{"formula": "CsTlClI", "sg": "P4mm", "xc": "GGA-PBE", "lattice constant a [Å]": 4.972, "lattice constant c [Å]": 7.807, "density [g/cm³]": 4.299, "mean distance to the nearest neighbour [Å]": 3.270, "shortest distance between two atoms [Å]": 2.995}
{"formula": "WMoS2Se2", "sg": "P3m1", "case": "iron dopant on a molybdenum site (FeMo), site fraction 1/4", "xc": "PBE+D3(BJ)", "lattice constant a [Å]": 3.213, "lattice constant c [Å]": 12.39, "mean distance from the doped site to its 6 nearest neighbours [Å]": 2.391, "change in volume per atom [%]": -0.400}
{"formula": "Zn4GeSiO8", "sg": "I-4", "case": "neutral Si interstitial, 28-atom cell", "xc": "HSE06@PBE", "computed widest gap near the Fermi level [eV]": 3.277, "computed gap between filled and empty levels [eV]": 3.277}
{"formula": "(11-20)-oriented GaAl2P2As surface", "sg": "P3m1", "case": "3.9 Å thick film", "xc": "GGA-PBEsol", "electron affinity [eV]": 3.82}